## the reaction Ru(CO)5* → Ru(CO)4* + CO* on Ru(0001) precovered with 10.1 O per nm², 1.59 nm² cell
harmonic transition-state theory on r2SCAN+rVV10//rev-vdW-DF2 results
remark: the same calculation in rev-vdW-DF2 missed its lab check on clean surfaces' barriers; an adsorbed state may be short-lived; may be too fast, as any rise to the separated fragments isn't counted
log10 of the forward rate constant in s⁻¹ (200 °C): 13.0
log10 of the forward rate constant in s⁻¹ (300 °C): 13.1
log10 of the forward rate constant in s⁻¹ (400 °C): 13.1

## GaAs, Ga-Si pair (Ga_{As}–Si_{As}), charge +1, spin 1, about Cs symmetry, nucleus: As with 4 Ga at 2.43 to 2.47 Å, 4.03 Å from the atom with the most spin, mean of 2 alike
PBEsol on HSE06 geometries results
remark: the ground state is unsure; a mean over unlike nuclei or directions; not a gapped ground state in this method; the isotropic part lacks core polarization; in a test radical the isotropic part was over 25% off the all-electron value
isotropic ⁷⁵As hyperfine coupling a: 13.4 MHz
axial ⁷⁵As hyperfine coupling b (A∥ = a + 2b): 7.77 MHz

## F-43m AlSb with [Cd_Al] = 1.1×10²¹ cm⁻³ (6.25% of Al sites), periodically repeated neutral impurity, at the pure host's r2SCAN+rVV10 lattice constants, SOC not included
LAK on r2SCAN geometries results
remark: not checked against measurements
Fermi level below the valence band edge (undoped host with as many holes in rigid bands): 0.281 eV
density of states at the Fermi level (undoped host with as many holes in rigid bands): 6.1e+21 per eV per cm³

## one Kr atom on free-standing monolayer 1H-MoS2 with a hole of one ring (three Mo and three S columns), in its physisorption well
r2SCAN+rVV10 results
distance from the sheet's mid-plane: 0.06 Å
lateral distance from the defect's centre: 0.02 Å
Bader charge of Kr: -0.04 e
shortest distance from the guest Kr to the sheet's Mo: 3.63 Å
largest displacement of an atom of the sheet: 0.03 Å
net spin moment: 0.00 μB

## interstitial Si near the interface of HfO2/SiO2 on Si(001), 2.6 Å into the amorphous SiO2 from interface 1, the upper (001) face of Si against SiO2, bonded to 2 O at charge +2, bonded to 1 O + 2 Si at charge -2
HSE results
remark: one site in one model; includes a wider rearrangement of the stack; the defect moves or rebonds away from this site; not converged with the cell's size; this method missed its lab check
effective correlation energy U (charge -1): 0.01 eV

## NbAl₃ [I4/mmm, #139], Mg on the Nb site (Mg_{Nb}), chemical potentials bounded by the elemental phases or spontaneous vacancy formation, competing compounds not considered
r²SCAN results
remark: not checked against measurements
solution energy (Nb-rich, Mg from bulk Mg): 2.88 eV
solution energy (Al-rich, Mg from bulk Mg): 0.95 eV

## a-InGaZnO (In:Ga:Zn = 2:1:3), O atom (bonded to 2 Ga and 1 Zn at 1.83 to 2.14 Å), no defects, quench #3
r²SCAN results
remark: such values missed their lab check; a learned potential made the glass
quadrupole coupling C_Q of ¹⁷O: 3.31 MHz
field-gradient asymmetry η: 0.76

## distorted form of the adsorbate-free c-TaN(100) surface, N atom (bonded to C and W) of intact adsorbed W(NtBu)2(NMe2)2, surface concentration Γ = 0.65 nm⁻²
r2SCAN on r2SCAN+rVV10 geometries results
remark: the thin slab distorts; the surface is metastable, as it has a lower form; at best metastable, as a reacted form is lower; a bond of the surface opens
Bader charge of N (ground state): -1.22 e
Bader charge of N (with the core hole, counting its charge): -1.17 e
adsorbate's gain of Bader electrons with the core hole (which overstates the charge transfer): 0.86

## A-La₂O₃, Al-N pair (Al_{La}–N_{O}), charge +2, at a 4-fold site of O, C1 symmetry, local vibrational mode: the highest of 5, mainly a stretch of O-N
PBEsol at r2SCAN's lattice results
remark: its lab check passed, but had no case like this
harmonic wavenumber: 1048 cm-1

## HfZrO₄ [Pc, #7], Ag on the Hf site (Ag_{Hf}), polar orthorhombic phase, Hf and Zr in alternate (001) planes, charge +1, spin 1, about C1 symmetry, nucleus: Hf with 7 O at 2.03 to 2.24 Å, 2.24 Å from the atom with the most spin
DD-PBE0 on HSE06 geometries results
remark: hardly checked against measurements for such a metal; a lower, rearranged state exists; the isotropic part lacks core polarization
isotropic ¹⁷⁷Hf hyperfine coupling a: -6.41 MHz
axial ¹⁷⁷Hf hyperfine coupling b (A∥ = a + 2b): -0.22 MHz

## AlN, Mg interstitial (Mgᵢ), uncharged defects, mean over crystal directions
HSE06 (partly with r2SCAN force constants) + T-matrix and Boltzmann transport results
remark: the same calculation in r2SCAN missed its lab check
threshold defect concentration (lowering the lattice thermal conductivity at 300 K by 10%): 2.9e+18 cm⁻³
threshold defect concentration (lowering the lattice thermal conductivity at 300 K by 50%): 4.3e+19 cm⁻³

## product complex of the gas-phase silylation Pt(acac)2 + SiH2Cl2 → Pt(SiHCl2)(acac) + Hacac, singlet; Hacac: acetylacetone (enol), acac: acetylacetonate
ωB97X-D3(BJ) results
H-O distance (bond that the reaction forms): 0.99 Å
H-O Mayer bond order (bond that the reaction forms): 0.80